Calculated properties

Q: What does HSE06 on r2SCAN geometries give for an O atom (neighbours Ga at 1.85 Å (which has 4 O), Ga at 1.91 Å (4 O), In at 2.32 Å (6 O); 3.11 Å from the defect) at an O vacancy with one H 4.1 Å away (charge 0; as H on metal; the missing O was bonded to 1 In and 2 Ga; the metals nearest to the vacant site are In at 1.7 Å, Ga at 2.3 Å, Zn at 2.3 Å, Zn at 3.8 Å and Ga at 3.8 Å) in reduced-density amorphous InGaZnO₄ (ρ = 4.75 g cm⁻³) (remark: a learned potential made the glass; this form is never the stable one in HSE06)?
A: The Ns↑ − Ns↓ in the atom's PAW sphere is 0.008 electrons and the np↑ − np↓ within the atomic PAW sphere is 0.048 electrons.

Task: estimate the r2SCAN ΔSCF on r2SCAN+rVV10 geometries result for a C atom (bonded to 3 H and In, and to Hf of the surface) of intact adsorbed InMe3 on clean (001)-oriented monoclinic HfO₂ surface (coverage = 0.95/nm2) (remark: not checked against measurements; the surface is metastable, as it has a lower form).
Answer: C 1s core-electron binding energy shift (ΔCEBE) from C attached to 3 H and one In in gaseous Me3In -0.42 eV, initial-state C 1s binding energy shift vs. C bonded to 3 H and In in gas-phase InMe3 0.83 eV and ΔEFS(C 1s) relative to C bonded to 3 H and In in gaseous InMe3 -1.25 eV

Task: estimate the r2SCAN meta-GGA result for interstitial H in Cu2O (Pn-3m) (net spin 0 μB at charge +1 and 1 μB at charge 0, in a metastable form at charge 0) (remark: such energies were too low in their lab check).
Answer: optical ionization energy (vertical) for electron detrapping from charge 0 0.77 eV

Task: estimate the HSE06-D3(BJ)//r2SCAN+rVV10 result for the reaction Ga(dmae)2* + F* + Hdmae(g) → Ga(dmae)3* + HF(g) (dmae = 2-dimethylaminoethoxide) at a top Ga atom (originally bonded to 3 F and 2 O) on fluorinated β-Ga₂O₃(010) with 11.6 F/nm² (cell area 1.37 nm²) (remark: not checked against measurements; a state may be metastable; crowded by its periodic images; the surface is metastable, as it has a lower form).
Answer: ΔE of ligand uptake -0.17 eV

Task: estimate the HSE06 on r2SCAN geometries result for an O atom (neighbours Ga at 1.89 Å (which has 5 O), Zn at 1.90 Å (4 O), Zn at 1.94 Å (4 O); 3.25 Å from the defect) at an O vacancy holding two H (charge 0; as two H on metals; the missing O was bonded to 1 Ga and 3 Zn; nearest metals Zn at 1.6 Å, Ga at 2.0 Å, Zn at 2.2 Å, Zn at 2.3 Å and Ga at 3.3 Å) in amorphous Ga-Zn-O with Ga:Zn = 1:5 (remark: such values missed their lab check; a learned potential made the glass).
Answer: ¹⁷O quadrupolar coupling constant C_Q 4.22 MHz and asymmetry ηQ of the quadrupole coupling tensor 0.34

Q: What does G0W0@ωB97X-D3(BJ)//ωB97X-D3(BJ) give for gaseous NiCl2(AsH3) (name: (arsine)dichloronickel) (remark: not checked against measurements)?
A: The binding energy of the occupied level numbered 1 from the HOMO, degenerate sets counted once is 9.9 eV, the binding energy of the occupied level numbered 2 from the HOMO, degenerate sets counted once is 10.3 eV, the binding energy of the occupied level numbered 3 from the HOMO, degenerate sets counted once is 10.7 eV, the binding energy of the occupied level numbered 4 from the HOMO, degenerate sets counted once is 10.9 eV, the binding energy of the occupied level numbered 5 from the HOMO, degenerate sets counted once is 11.1 eV and the binding energy of the occupied level numbered 6 from the HOMO, degenerate sets counted once is 11.1 eV.

Q: What does r2SCAN+rVV10 give for a loss peak (mostly the antisymmetric B-O stretch of OH bonded to B) in the infrared difference spectrum (after less before, reacting groups only, field normal to the surface, 20 cm-1 line width) of the step B-O-H* + HfCl4 → B-O-HfCl3* + HCl (earlier: BCl3 binds at O-H and loses Cl as HCl, then H2O replaces the grafted group's Cl with OH, releasing HCl (twice)) on α-cristobalite SiO₂(101) with a single-silanol density of 4.9 nm⁻² (simulation cell of 1.6 nm²) (remark: such values missed their lab check in r2SCAN+rVV10; the product may have lower forms)?
A: The harmonic vibrational wavenumber ν̃ is 1368 1/cm.

Task: estimate the r2SCAN+rVV10 result for a 2-atom Sn cluster on bare RuAl(110) (lowest form found, unreacted with the surface) (remark: this method missed its lab check; the program warned about an electronic state; the slab's magnetism may be an artefact).
Answer: energy gain per atom on clustering of isolated adatoms (positive if clustering is favorable) -0.06 eV, single-atom removal energy, referenced to an isolated adatom on the surface -0.13 eV and average energy per atom needed to remove all atoms of the cluster from the surface to vacuum as free atoms 4.58 eV